Sc2GeTe4 (C2/m, no. 12), F replacing Te, Wyckoff site 4i, x = 0.12, y = 0, z = 0.46 by HSE06 → E(+1/0) - E_VBM 0.80 eV, E_CBM - E(+1/0) 0.00 eV
MnAl2Si (P63/mmc), (10-11) surface, ending in Al over Al by r2SCAN → vacuum work function 3.89 eV